Computed values

A nanosheet of ordered Hf0.75Zr0.25Se2 (+1.5% uniaxial strain along a shortest lattice vector) was studied in r²SCAN, where its directionally averaged hole effective mass (harmonic mean) equals 0.200 m0.
Bi2Sb2Se3Te3 in No. 160 (-3% biaxial strain in the (0001) plane) was studied in PBE+D3(BJ) (remark: doubtful: the gap is so narrow that the bands may be inverted), where its directionally averaged hole effective mass (harmonic mean) equals 0.193 m0.
Cs2LiLuCl6 in R-3m was studied in r²SCAN+rVV10, where its directionally averaged hole effective mass (harmonic mean) equals 1.886 m0.
cubic perovskite KMgF3 in Pm-3m was studied in PBE+D3(BJ) (remark: doubtful), where its directionally averaged hole effective mass (harmonic mean) equals 2.578 m0.
Within mBJ, Tl2MgZnH6 in Fm-3m is found to have a directionally averaged hole effective mass (harmonic mean) of 0.519 m0.
Ti2Sn3O10 in No. 136 was studied in PBE, where its directionally averaged hole effective mass (harmonic mean) equals 1.594 m0, its shear modulus (VRH average) equals 92.99 GPa, its Young's modulus (Voigt–Reuss–Hill average) equals 239.2 GPa, its energy difference ΔE with respect to the Cmm2 ordered configuration equals -5.349 meV per atom and its Poisson's ratio νH in the Hill approximation equals 0.286.
GaBNP in P-6m2 (-0.5% biaxial strain in the (0001) plane) was studied in LDA, where its directionally averaged hole effective mass (harmonic mean) equals 0.201 m0, its strain energy Es equals 1.544 meV per atom and its average in-plane stress (tensile positive) equals -3.092 GPa.
4H-SiC (+2% biaxial strain in the (0001) plane) was studied in PBEsol, where its directionally averaged hole effective mass (harmonic mean) equals 0.507 m0. When unstrained SiC (4H, P63mc) is measured, the hole mass is 1 m_e (density-of-states).
Within PBEsol, spinel LiZnNbO4 (-0.8% uniaxial strain along [001]) is found to have a directionally averaged hole effective mass (harmonic mean) of 2.381 m0, a strain energy Es of 0.214 meV per atom and a uniaxial stress σ (positive in tension) of -0.666 GPa.
Within PBEsol, TaNb2SbO10 in No. 99 is found to have a directionally averaged hole effective mass (harmonic mean) of 1.490 m0.
Within r²SCAN, ordered Ga0.5Al0.5N in No. 26 is found to have a directionally averaged hole effective mass (harmonic mean) of 0.631 m0.
Cs4CdPb3Br12 in No. 229 (-1.2% biaxial strain in the (001) plane) was studied in PBEsol (remark: doubtful), where its directionally averaged hole effective mass (harmonic mean) equals 0.275 m0.
Within PBE, La3Ti2N3O4 in No. 119 (-4.5% biaxial strain in the (001) plane) (remark: doubtful) is found to have a directionally averaged hole effective mass (harmonic mean) of 0.759 m0.
Within r²SCAN, CsTlCl3 in No. 225 is found to have a directionally averaged hole effective mass (harmonic mean) of 0.610 m0.
Ba2HfZrO6 in No. 123 (-0.8% biaxial strain in the (110) plane) was studied in PBE, where its directionally averaged hole effective mass (harmonic mean) equals 1.214 m0.
Within PBEsol, wurtzite GaP is found to have a directionally averaged hole effective mass (harmonic mean) of 0.234 m0. In experiments on GaP (phase not stated), the hole mass is 0.6 m_e (4 K).